DFT results

CoY2C in #71 by r2SCAN+rVV10 => density 5.10 g/cm³, formation energy ΔEcp relative to the most competing phases 48 meV per atom, cohesive energy Ec 5.64 eV/atom, density of states at the Fermi level 0.58 per eV per atom
MgCa4O5 in #79 by r2SCAN => density 3.39 g/cm³, formation energy ΔEcp relative to the most competing phases 66 meV per atom, cohesive energy Ec 5.53 eV/atom